Compound; System; Theory; Energy relative to the unstrained structure [meV/atom]; Uniaxial stress (+ tensile, − compressive) [GPa]
α-quartz O₂Si; +3.6% uniaxial strain along [0001], other dimensions held; non-SCC DFTB (tight binding); 3.260; 2.372